NiPd2Cu3 (P-1) / r2SCAN / n(Ni 3d) per atom summed over filled states 8.8 / mean energy of the filled nickel 3d states measured from the Fermi level -1.64 eV / n(Pd 4d) per atom summed over filled states 9.4 / mean energy of the filled palladium 4d states measured from the Fermi level -3.00 eV / n(Cu 3d) per atom summed over filled states 9.8 / mean energy of the filled copper 3d states measured from the Fermi level -2.52 eV